Computed values

Crystal & Space group & Case & Functional & on-site IFC of C (softest axis) [eV/Å²] & Intermediate principal on-site spring constant k_mid of carbon [eV/Å²] & on-site spring constant k_max of carbon in the direction of greatest stiffness [eV/Å²] \\
\hline
diamond cubic Si & Fd-3m & Cᵢ defect, defect charge +1, spin magnetic moment 1 μB & DFT-r2SCAN & 3.8 & 26.2 & 26.3 \\
BN & F-43m & C_{B} defect, defect charge -1, C relaxes away from the ideal site & DFT-r2SCAN & 29.8 & 44.8 & 45.6 \\
monoclinic HfO2 & P21/c & C on Hf's site, charge -4, C relaxed off the site, like an interstitial beside a vacancy & DFT-HSE06 & 13.2 & 24.9 & 36.1 \\